SrO$_2$ in I4/mmm
functional: rev-vdW-DF2
heat of formation: -2.09 eV/atom
observed: formation enthalpy -651 kJ/mol